1. Ni2GeO4 in #141: PBEsol+DMFT maximum long-time d-shell magnetic moment in the paramagnetic phase 1.871 μ_B, instantaneous d-shell moment (maximum over sites) 1.905 μ_B
2. Ta2MoMn in P4/mmm, V substituting for Ta, 1 in 16: r2SCAN D(E) averaged from about 0.4 eV below to about 0.4 eV above EF 0.599 states/eV per atom
3. Fe13Ga9 in #12, neutral iron monovacancy (site 4 of 6), 44-atom cell: r2SCAN D(E) averaged from about 0.4 eV below to about 0.4 eV above EF 0.506 states/eV per atom, spin polarisation near the Fermi level -38.50 %, M_tot per cell 63.02 μ_B, maximum local spin moment 2.802 μ_B
4. MnCo5Ga6 in Immm: PBEsol formation enthalpy -0.28 eV/atom
5. HfTiMoCo in F-43m, (110) surface, 4.4 Å film: MS-B86bl D(E) averaged from about 0.2 eV below to about 0.2 eV above EF 1.161 states/eV per atom
6. Li3CeSb2(10-10) surface in #164, 11.8 Å film: PBEsol+SOC γ_surf 1.01 J/m²
7. HMnCl3 in #2, free-standing 2D crystal, 2 layers: LDA (remark: not the ground state) ionization potential (IP) 6.16 eV
8. La3FeC3(010) surface in #63, 10.6 Å film: HSE03 D(E) averaged from about 0.2 eV below to about 0.2 eV above EF 0.330 states/eV per atom, spin polarisation near the Fermi level 16.89 %, maximum local spin moment 1.940 μ_B
9. HgZnS2 in #160, neutral antisite mercury on the zinc sublattice, 28-atom cell, from the pure elements: TM (remark: doubtful: it includes the strain energy of another functional's geometry) formation enthalpy 1.09 eV
10. Pt2CoNi3Cu2Ru8 in #107: r2SCAN (remark: doubtful) formation enthalpy 0.21 eV/atom
11. AcScTeO6(11-20) surface in #149, 10.7 Å film: HSE06 ionization potential (IP) 7.60 eV
12. KMgAgSe2 in P2/c: PBEsol one-third of the trace of the high-frequency dielectric tensor 5.225, orientationally averaged refractive index in the long-wavelength limit 2.286
13. La2NTe in #66, bromine on the tellurium site, 1 in 8: PET-OMat-S (machine-learned potential) ΔE_sub -0.09 eV
14. Sc6P2As3Sb in P-1, Te substituting for As (site 1 of 2), 1 in 9: r2SCAN unit-cell edge length a 3.903 angstrom, lattice constant b 7.824 angstrom, length of lattice vector c 8.708 angstrom, ⟨dNN⟩ (dopant site, 6-fold coordination) 2.854 angstrom, per-atom volume change ΔV/V0 1.393 %
15. Li3SbO4(110) surface in #13, 7.6 Å film: PBEsol+D3(BJ) electron affinity χ 2.90 eV
16. MoFeRh14 in #123, neutral rhodium monovacancy (site 1 of 5), 32-atom cell, from the pure elements: PET-OMat-S (machine-learned potential) formation enthalpy 1.65 eV
17. InBi in #129, phosphorus on the bismuth site, 25% P: r2SCAN (remark: doubtful: it relaxed to a cell whose proportions differ from the given one's by over 8%) D(E) averaged from about 0.4 eV below to about 0.4 eV above EF 0.345 states/eV per atom
18. NaCdAs in F-43m, (110) surface, 4.6 Å film: HISS ionization potential (IP) 3.88 eV
19. TiPd5Cu2(100) surface in #139, 5.9 Å film: HSE06 (remark: doubtful: it includes the strain energy of another functional's geometry) γ_surf 1.69 J/m²
20. In2GaSb3 in Imm2: PET-OMat-S (machine-learned potential) formation enthalpy -0.11 eV/atom
21. Mn3Ge in #194: PBEsol unit-cell edge length a 5.085 angstrom, length of lattice vector c 4.105 angstrom [measured: a = 5.36, c = 4.32 Å (hexagonal DO19)]
22. rhombohedral LaAlO3 in R-3c, W substituting for Al, 1 in 8: r2SCAN+D3(BJ)-ATM (remark: doubtful: differences from other cells or methods may come from unequal k-meshes, smearings or other settings) maximum local spin moment 1.429 μ_B
23. fergusonite LuNbO4 in C2/c, (110) surface, 14.0 Å film: HSE06 γ_surf 1.11 J/m²
24. RhPd3(100) surface in #139, 3.9 Å film: HSE06 (remark: doubtful) electron work function 4.78 eV